Q: What does r²SCAN+rVV10 give for C$_{32}$H$_{34}$N$_2$O$_2$Se$_2$ [P-1]?
A: The volume is 9 Å³/atom.

Q: What does DFT-LDA give for MnGa$_2$BiO$_8$ [Cmmm] (using the MnGa$_2$SbO$_8$ cell parameters)?
A: The density of states within about 0.4 eV of the Fermi level is 0.270 states/eV per atom, the spin polarisation near the Fermi level is 55.07 % and the largest spin moment on one atom is 1.788 μB.

Q: What does DFT (PBEsol) give for MgC2 [P42/mnm] (+1.5% biaxial strain in the (110) plane)?
A: The volume is 13 Å³/atom.

Q: What does HSE06 hybrid DFT give for CuV$_2$O$_6$ (copper(II) metavanadate) [P-1] ((001)-plane biaxial strain: -1.6%)?
A: The longest distance from V to its first shell of neighbours is 1.999 Å and the strain normal to the (001) plane is 0.956 %.